Computed values

CuPd(110)–Ta₂C(011̄1) interface / r²SCAN+rVV10 (remark: this method failed its lab check) / ideal work of separation 3.70 J/m^2 / interfacial work of adhesion (bounded above by 2γ of the metal) 3.70 J/m^2 / contact angle 26 deg
ilmenite-type CaSnO₃(0001)/TiO₂(101) (P4₂/mnm) / r²SCAN+rVV10 / ideal work of separation 0.68 J/m^2 / shortest film–substrate distance 2.46 angstrom / dipole potential step across the interface -1.05 eV
Sr₅Si₃/AlGaAs₂(001) stack / DFT-r2SCAN / interfacial energy -0.92 J/m^2
FeMg on amorphous Al2O3 / DFT-r2SCAN (remark: a learned potential made the glass) / work function of the separated electrode 3.451 eV / ideal work of separation with unrelaxed surfaces 1.482 J/m^2
cubic CoO(100) with a cubic PbSe(100) overlayer / r²SCAN+rVV10 with HSE06 band edges / barrier height for holes going from PbSe to CoO 0.59 eV
P-3m1 Sb2Te(0001) on Pnma NiSi(111) / r²SCAN+rVV10 / ideal work of separation 1.48 J/m^2 / shortest film–substrate distance 2.40 angstrom / ΔΦ (Sb₂Te relative to NiSi) -0.06 eV
MoSi₂/O-terminated diamond(001) stack / r²SCAN with HSE06 band edges (remark: this method failed its lab check) / n-type barrier height 3.14 eV / p-type barrier height 2.16 eV
crystalline CuPt/a-ZrO₂, interfacial oxygen 4.5 nm⁻² / r²SCAN with HSE06 band edges (remark: a learned potential made the glass; doubtful) / p-type barrier height 2.24 eV
S_Si substitutional impurity at the NiSi(010)∥Si(001) interface, sheet concentration of 1.69×10¹⁴ atoms/cm² / DFT-r2SCAN (remark: a nearly equal site gives another shift; an idealized interface; this method failed its lab check) / energy for Si-site substitution in the NiSi interior with respect to the main interfacial site 1.20 eV
tetragonal CuGaSe₂(101) with an α-Ge₃N₄(101̄0) overlayer / r²SCAN+rVV10 with HSE06 band edges / barrier height for holes going from Ge₃N₄ to CuGaSe₂ -1.26 eV / barrier height for electrons going from CuGaSe₂ to Ge₃N₄ 1.20 eV
cubic CdTe(110) covered by bcc Ta(110) / r²SCAN+rVV10 with HSE06 band edges (remark: this method failed a lab check: a barrier's change between two metals on one substrate) / n-type barrier height -0.27 eV / p-type barrier height 1.56 eV
Ag(111)–CaMoO₄(112) interface / r²SCAN+rVV10 / interfacial distance 1.80 angstrom
Pt₃Zn/Si(110) stack / r²SCAN with HSE06 band edges (remark: this method failed its lab check) / n-type barrier height 0.79 eV / p-type barrier height 0.33 eV
a-B₂Sr₂O₅ deposited on 4H-SiC / r²SCAN with hybrid band edges (remark: a learned potential made the glass) / hole tunneling barrier 2.858 eV
P4/nmm LaOBr(001) on Im-3m Ta(110) / r²SCAN+rVV10 (remark: an idealized interface; this method failed its lab check) / inverse interface capacitance 1/Ci (ions frozen) -3.2 m²/F / interface contribution to EOT (frozen ions) -1.1 angstrom
cubic NiAl(110)/monoclinic In₆S₇(100) / r²SCAN+rVV10 / shortest film–substrate distance 2.23 angstrom / dipole potential step across the interface 0.18 eV
orthorhombic Sr₂Ge(001) covered by cubic VH₂(111) / r²SCAN+rVV10 with HSE06 band edges (remark: this method failed a lab check: a barrier's change between two metals on one substrate) / n-type barrier height 0.37 eV / p-type barrier height 0.41 eV
hexagonal C(0001)/rhombohedral CuInO₂(011̄2) / r²SCAN+rVV10 (remark: this method failed a lab check: work of separation) / ideal work of separation 0.39 J/m^2
crystalline Au/a-HfO₂, interfacial oxygen 7 nm⁻² / DFT-r2SCAN (remark: a learned potential made the glass) / work function of the separated electrode 6.532 eV / ideal work of separation with unrelaxed surfaces 2.432 J/m^2
Ga(010) on Al-ended Ti2AlC(0001) (211 MAX structure) / r²SCAN+rVV10 / interfacial distance 2.27 angstrom
silver contact on GaAs, Ag(110)/GaAs(110), with tellurium on the arsenic site at the interface, sheet concentration of 2.2×10¹⁴ atoms/cm² / DFT-r2SCAN (remark: the reference site may not be converged; a lone dopant may differ; an idealized interface; this method failed its lab check on Si and Ge) / interface segregation energy with respect to a bulk-like site in GaAs -1.32 eV
VZn₃/ZnO(0001̄) stack / DFT-r2SCAN / interfacial energy 0.99 J/m^2
monolayer WSSe (S side down) on ZrSiSe / r²SCAN+rVV10 / work of separation without relaxation 0.292 J/m^2 / interlayer distance 3.366 angstrom / WF of the contact 4.915 eV / vacuum level change (sheet-covered minus bare surface) -0.643 eV
rhombohedral CrCl₃(0001)/orthorhombic OsAs₂(010) / r²SCAN+rVV10 / ideal work of separation 0.26 J/m^2 / shortest film–substrate distance 3.50 angstrom / dipole potential step across the interface 0.27 eV
Tm/ZnSe(110) stack / DFT-r2SCAN / interfacial energy -3.63 J/m^2
cubic BP(100) with a cubic GaN(100) overlayer, lattice match 2 / r²SCAN+rVV10 (remark: this method missed its lab check) / barrier height for electrons going from BP to GaN -1.09 eV
tetragonal YSi₂(103)/orthorhombic V₂MoO₈(100) / r²SCAN+rVV10 (remark: this method failed a lab check: work of separation) / ideal work of separation 1.64 J/m^2
crystalline Nb₃Au/a-Al₂O₃, interfacial oxygen 4.5 nm⁻² / DFT-r2SCAN (remark: a learned potential made the glass; this method failed its lab check) / effective workfunction Φ_eff 4.315 eV
largely disordered Ca/a-HfO₂, interfacial oxygen 2 nm⁻² / r²SCAN with HSE06 band edges (remark: a learned potential made the glass; doubtful) / p-type barrier height 4.702 eV
rock-salt MgO(100) with a cubic ScPtSb(100) overlayer / r²SCAN+rVV10 with HSE06 band edges / barrier height for holes going from ScPtSb to MgO 3.28 eV / barrier height for electrons going from MgO to ScPtSb -2.64 eV
W(110)–K-terminated KMgF₃(001) interface / r²SCAN+rVV10 (remark: this method failed a lab check: a work of adhesion's change between two substrates) / ideal work of separation 0.30 J/m^2 / interfacial work of adhesion (bounded above by 2γ of the metal) 0.30 J/m^2 / contact angle 158 deg
cubic NbC(100)/rhombohedral MgCN₂(011̄2) / r²SCAN+rVV10 (remark: this method failed a lab check: work of separation) / ideal work of separation 0.94 J/m^2